[hybrid DFT (HSE06)] In4Ga3Sb7 in Imm2, neutral Ga vacancy (site 3 of 3), 28-atom cell: theoretical gap between filled and empty levels = 0.000 eV